Computed values

Compound & Symmetry & System & Method & Remark & Result \\
\hline
rock-salt zinc monoxide & Fm-3m, #225 & ε$_{biax}$ = +1.5% in the (001) plane & PBE & - & energy relative to the unstrained structure 2.274 meV/atom; average in-plane stress (σ$_{xx}$ + σ$_{yy}$)/2 (tensile > 0) 2.423 GPa \\
Y$_3$CdAlS$_7$ (yttrium cadmium aluminum sulfide) & P6$_3$, #173 & ε$_{biax}$ = +1.5% in the (0001) plane & r2SCAN & doubtful: it includes the strain energy of another functional's geometry & energy relative to the unstrained structure -3.216 meV/atom \\
intermetallic IrCu$_3$Al$_8$ & C222, #21 & under biaxial strain of +3% in the (010) plane, other dimensions fixed & r2SCAN & doubtful & energy relative to the unstrained structure 21.93 meV/atom \\
gamma-CuTi & P4/nmm, #129 & under biaxial strain of +1.5% in the (110) plane, other dimensions fixed & PET-OMat-S (machine-learned potential) & - & energy relative to the unstrained structure 5.594 meV/atom; average in-plane stress (σ$_{xx}$ + σ$_{yy}$)/2 (tensile > 0) 4.029 GPa \\
Mg$_5$ZnO$_6$ (magnesium zinc oxide) & P31m, #157 & ε$_{biax}$ = +2% in the (10-10) plane & PET-MAD-S 1.6 (machine-learned potential) & - & energy relative to the unstrained structure 5.262 meV/atom; average in-plane stress (σ$_{xx}$ + σ$_{yy}$)/2 (tensile > 0) 3.663 GPa \\
InAlSb$_2$ (indium aluminum antimonide) & Cm, #8 & ε$_{biax}$ = -0.75% in the (010) plane & PET-MAD-S 1.6 (machine-learned potential) & - & energy relative to the unstrained structure 1.125 meV/atom; average in-plane stress (σ$_{xx}$ + σ$_{yy}$)/2 (tensile > 0) -0.721 GPa \\
ScInAlN$_3$ (scandium indium aluminum nitride) & C2/m, #12 & under biaxial strain of -3.6% in the (100) plane, other dimensions fixed & SevenNet-l3i5 (machine-learned potential) & - & energy relative to the unstrained structure 40.90 meV/atom; average in-plane stress (σ$_{xx}$ + σ$_{yy}$)/2 (tensile > 0) -17.95 GPa \\
polar orthorhombic zirconium(IV) oxide & - & under uniaxial strain of +0.8% in the [001] direction & rigid-ion Morse (force field) & - & energy relative to the unstrained structure 0.971 meV/atom; tension-positive uniaxial stress 3.417 GPa \\
lithium hydride & Fm-3m, #225 & uniaxial strain ∥ [111]: +2%, transverse dimensions constant & PET-MAD-S 1.6+D3(BJ) (machine-learned potential) & - & energy relative to the unstrained structure 1.003 meV/atom; tension-positive uniaxial stress 2.123 GPa \\
half-Heusler YPdBi & F-43m & +3% uniaxial strain along [110] & BLYP & - & energy relative to the unstrained structure 5.683 meV/atom; tension-positive uniaxial stress 2.390 GPa \\
Heusler Co$_2$FeSi & - & under biaxial strain of +1% in the (001) plane, other dimensions fixed & MACE-MPA-0 (machine-learned potential) & - & energy relative to the unstrained structure 3.236 meV/atom; average in-plane stress (σ$_{xx}$ + σ$_{yy}$)/2 (tensile > 0) 4.577 GPa \\
scandium orthoaluminate & R32, #155 & under uniaxial strain of +2% in the [0001] direction & rigid-ion Morse (force field) & - & energy relative to the unstrained structure 3.664 meV/atom; tension-positive uniaxial stress 5.859 GPa \\
MgZnO2 & R-3m & +2% uniaxial strain along [1-100] & PET-OMAD-S (machine-learned potential) & - & energy relative to the unstrained structure 2.791 meV/atom; tension-positive uniaxial stress 4.510 GPa \\
o-Ni$_4$B$_3$ & - & ε$_{biax}$ = -2% in the (001) plane & PET-MAD-S 1.6 (machine-learned potential) & - & energy relative to the unstrained structure 7.438 meV/atom; average in-plane stress (σ$_{xx}$ + σ$_{yy}$)/2 (tensile > 0) -7.467 GPa \\
IrGe & Pnma & +0.5% biaxial strain in the (001) plane & PET-OMat-S (machine-learned potential) & - & energy relative to the unstrained structure 0.679 meV/atom; average in-plane stress (σ$_{xx}$ + σ$_{yy}$)/2 (tensile > 0) 1.346 GPa \\
rock-salt PbTe & Fm-3m & +2% biaxial strain in the (001) plane, other dimensions held & WC & - & energy relative to the unstrained structure 10.18 meV/atom; average in-plane stress (σ$_{xx}$ + σ$_{yy}$)/2 (tensile > 0) 2.314 GPa \\
intermetallic Ir$_2$Au$_2$Ga$_3$Al$_3$ & Pm, #6 & under uniaxial strain of -1.6% in the [001] direction & PET-MAD-S 1.6 (machine-learned potential) & - & energy relative to the unstrained structure 2.274 meV/atom; tension-positive uniaxial stress -2.752 GPa \\
Fe$_2$Co$_2$N (iron cobalt nitride) & P4/mmm, #123 & ε$_{biax}$ = -1.6% in the (001) plane & MACE-MPA-0 (machine-learned potential) & - & energy relative to the unstrained structure 5.372 meV/atom; average in-plane stress (σ$_{xx}$ + σ$_{yy}$)/2 (tensile > 0) -5.304 GPa \\
4H-carborundum & P6$_3$mc, #186 & ε$_{biax}$ = -1% in the (11-20) plane & MACE-MPA-0 (machine-learned potential) & - & energy relative to the unstrained structure 3.500 meV/atom; average in-plane stress (σ$_{xx}$ + σ$_{yy}$)/2 (tensile > 0) -5.387 GPa \\
VHf$_2$CN$_2$ & Immm, #71 & ε$_{biax}$ = +2.4% in the (001) plane & PET-MAD-S 1.6 (machine-learned potential) & - & energy relative to the unstrained structure 19.26 meV/atom; average in-plane stress (σ$_{xx}$ + σ$_{yy}$)/2 (tensile > 0) 11.45 GPa \\
Sn$_2$S$_3$Se & Ima2, #46 & ε$_{biax}$ = -1% in the (001) plane & PET-OMat-S (machine-learned potential) & - & energy relative to the unstrained structure 1.320 meV/atom; average in-plane stress (σ$_{xx}$ + σ$_{yy}$)/2 (tensile > 0) -0.842 GPa \\
YGa$_3$O$_6$ (yttrium gallium oxide) & R3, #146 & ε$_{biax}$ = -1% in the (0001) plane & PBEsol & doubtful: it includes the strain energy of another functional's geometry & energy relative to the unstrained structure -2.713 meV/atom \\
BiSbSe3 & - & sheet, +4% biaxial strain in its plane & r2SCAN & - & energy relative to the unstrained structure 24.76 meV/atom; mean in-plane stress (σ$_{xx}$ + σ$_{yy}$)/2 (negative in compression) 3.194 N/m \\
Ta$_2$Nb$_3$N$_5$ (tantalum niobium nitride) & Cm, #8 & ε$_{biax}$ = -1% in the (001) plane & PET-MAD-S 1.6 (machine-learned potential) & - & energy relative to the unstrained structure 4.598 meV/atom; average in-plane stress (σ$_{xx}$ + σ$_{yy}$)/2 (tensile > 0) -6.734 GPa \\
GeSi$_3$ & R3m, #160 & ε$_{biax}$ = +2% in the (0001) plane & Tersoff (force field) & - & energy relative to the unstrained structure 10.37 meV/atom; average in-plane stress (σ$_{xx}$ + σ$_{yy}$)/2 (tensile > 0) 3.915 GPa \\
Ruddlesden-Popper distrontium titanate & I4/mmm, #139 & ε$_{biax}$ = -1.5% in the (100) plane & PBEsol & - & energy relative to the unstrained structure 5.850 meV/atom; average in-plane stress (σ$_{xx}$ + σ$_{yy}$)/2 (tensile > 0) -4.811 GPa \\
GeSiN$_2$O & P2$_1$, #4 & under biaxial strain of +2.25% in the (100) plane, other dimensions fixed & PET-OMat-S (machine-learned potential) & - & energy relative to the unstrained structure 10.95 meV/atom; average in-plane stress (σ$_{xx}$ + σ$_{yy}$)/2 (tensile > 0) 5.870 GPa \\
Zn$_3$P$_2$O$_8$ & C2/c, #15 & under uniaxial strain of -1.2% in the [001] direction & MACE-MPA-0 (machine-learned potential) & - & energy relative to the unstrained structure 0.194 meV/atom; tension-positive uniaxial stress -0.368 GPa \\
Li2F & P-3m1 & -1.6% uniaxial strain along [11-20] & PBEsol & - & energy relative to the unstrained structure 0.950 meV/atom; tension-positive uniaxial stress -1.193 GPa \\
GeSc$_2$Se$_2$Te$_2$ & I-4m2, #119 & ε$_{biax}$ = -2.4% in the (001) plane & WC & - & energy relative to the unstrained structure 16.34 meV/atom; average in-plane stress (σ$_{xx}$ + σ$_{yy}$)/2 (tensile > 0) -4.419 GPa \\
kieserite-type H2CoSeO5 & - & (001) plane strained biaxially by -1% & PET-OMat-S (machine-learned potential) & - & energy relative to the unstrained structure 0.804 meV/atom; average in-plane stress (σ$_{xx}$ + σ$_{yy}$)/2 (tensile > 0) -1.182 GPa \\
SiGe$_7$ & P-43m, #215 & ε$_{biax}$ = +2% in the (110) plane & Tersoff (force field) & - & energy relative to the unstrained structure 9.591 meV/atom; average in-plane stress (σ$_{xx}$ + σ$_{yy}$)/2 (tensile > 0) 3.331 GPa \\